## Ga2InN3 (space group Immm)
PET-MAD-S 1.6 (machine-learned potential) results
bulk modulus: 224 GPa

## PtSeTe (space group P3m1)
LDA results
bulk modulus: 79 GPa

## Fe (space group Fm-3m)
PBEsol results
remark: doubtful
bulk modulus: 317 GPa
experiment: Fe (Im-3m): bulk modulus 168.3 GPa (isothermal)

## O8Ti3W (space group P2/m)
PET-MAD-S 1.6 (machine-learned potential) results
bulk modulus: 223 GPa

## CaGa3H3Sn3Sr2 (space group R3)
PET-OMat-S+D3(BJ) (machine-learned potential) results
bulk modulus: 46 GPa

## InN2Sc (space group P-3m1)
PET-MAD-S 1.6 (machine-learned potential) results
bulk modulus: 195 GPa

## C3Mo2SiZr2 (space group P6_3mc)
PET-MAD-S 1.6 (machine-learned potential) results
bulk modulus: 198 GPa

## Co4GeSi3 (space group P2_1)
SevenNet-l3i5 (machine-learned potential) results
bulk modulus: 187 GPa

## Al3As2Sb (space group I-4m2)
PBE results
bulk modulus: 60 GPa

## Ba2O6SnZr (space group P4/mmm)
PBEsol results
bulk modulus: 158 GPa

## AuCd3 (space group Pm-3m)
PBEsol results
remark: doubtful
bulk modulus: 88 GPa

## face-centered cubic Pd
PBEsol results
bulk modulus: 217 GPa
experiment: bulk modulus 195 GPa

## Al10MoW (space group P312)
PET-OMAD-S (machine-learned potential) results
bulk modulus: 133 GPa

## In2Ni (space group Fm-3m)
PBEsol results
bulk modulus: 93 GPa

## BiCsO3 (space group Pm-3m), using the RbBiO3 cell parameters
LDA results
bulk modulus: 120 GPa

## Al2O6TiY (space group Imm2)
PBE results
bulk modulus: 183 GPa

## AlBi2FeO6 (space group P4/mmm)
MACE-MPA-0 (machine-learned potential) results
bulk modulus: 134 GPa

## Mn2NiPt (space group P4/mmm)
PBEsol results
remark: not the ground state
bulk modulus: 154 GPa

## C6SiTa5Ti2 (space group R3m)
SevenNet-l3i5 (machine-learned potential) results
bulk modulus: 242 GPa

## Pb2SnSe3 (space group P-3m1)
PBEsol results
bulk modulus: 55 GPa

## GeSi (space group P6_3/mmc)
PBE results
bulk modulus: 71 GPa

## B2 AuMn (space group Pm-3m)
r²SCAN results
remark: not the ground state
bulk modulus: 122 GPa

## Li6S4Zn (space group P6_3mc)
PBEsol results
bulk modulus: 41 GPa

## Ca3O4Zn (space group R-3m)
rigid-ion Morse (force field) results
bulk modulus: 128 GPa

## Al4InN6Sc (space group Cm)
PET-MAD-S 1.6 (machine-learned potential) results
bulk modulus: 181 GPa

## Al10NbTa (space group P312)
PET-OMat-S (machine-learned potential) results
bulk modulus: 107 GPa

## CoNi2Pt (space group Cmmm)
PET-OMat-S (machine-learned potential) results
bulk modulus: 199 GPa

## InGa2SbAs2 (space group P3m1)
PET-OMat-S (machine-learned potential) results
bulk modulus: 49 GPa

## AsGa3N2 (space group Imm2)
PET-MAD-S 1.6 (machine-learned potential) results
bulk modulus: 128 GPa

## CInN2Ti2 (space group Cm)
PET-OMat-S (machine-learned potential) results
bulk modulus: 198 GPa

## PtS4Zr (space group P2/m)
PBE+D3(BJ) results
bulk modulus: 41 GPa

## Cd3Mg5Se8 (space group P222)
WC results
bulk modulus: 53 GPa